DFT results

With HSE06@PBE, we obtain for a sheet of KI a CBM depth below vacuum of 1.49 eV.
With PET-OMat-S (machine-learned potential), we obtain for monoclinic Mg5Al3 (C2, no. 5) a ΔH_f of 0.03 eV per atom.
With PET-OMat-S (machine-learned potential), we obtain for monoclinic HfZr3N4 (C2/m, no. 12) a bulk modulus K of 240 GPa.
Calculations on rhombohedral Pb5SSe4 (R3m, no. 160) with PBEsol yield a harmonic mean of the directional hole effective masses of 0.530 m₀.
Calculations on a sheet of Bi5SbSeTe8 (-1% biaxial strain in its plane) with MS2 yield a CBM depth below vacuum of 4.32 eV.
Calculations on a two-dimensional (2D) nanosheet of TaSSe with PBEsol (remark: doubtful) yield an electron work function of 5.55 eV.
Calculations on monoclinic Ta3VO10 (Pm, no. 6) ((001)-plane biaxial strain: -1%) with PBE yield a largest V–ligand distance in the first coordination shell of 1.758 angstrom and a strain component in the direction normal to (001) of 0.865 %.
With PET-MAD-S 1.6 (machine-learned potential), we obtain for β-Zr2N2S (uniaxial strain ε = +3% along [1-100]) an elastic strain energy of 6.033 meV atom⁻¹ and a σ (uniaxial, tension positive) of 4.577 GPa.